Computed values

Q: What does DD-RSH-CAM give for a Li(Sr) center in B2 S4 Sr1 in P2_1/c (remark: further charges may be stable)?
A: The transition level above valence band (0/-1) is 0.59 eV and the transition level below conduction band (0/-1) is 3.90 eV.

Task: estimate the r2SCAN with HSE06 band edges result for a Nd(Ca) center in Ba2 Ca1 F6 in Immm (remark: further charges may be stable).
Answer: emission width at 300 K (hole capture at charge 0) 0.71 eV